CCSD(T) embedded in RPA+ gives Mg_i diffusion in GaP (zinc-blende, charge state +2) (remark: The region's orbitals weren't clearly set apart from the rest in both structures, so the two regions may not be alike) a migration barrier (in all three dimensions) of 1.05 eV.
hybrid DFT (HSE06) predicts that a Si monovacancy adjacent to an As atom occupying a Si lattice site in 4H-SiC (space group P6_3mc, #186) (remark: As_Si–v_Si(0) can rearrange into a lower defect; As_Si–v_Si can rearrange into a lower defect) has a transition level above valence band (0/-1) of 1.86 eV and a transition level below conduction band (0/-1) of 1.29 eV.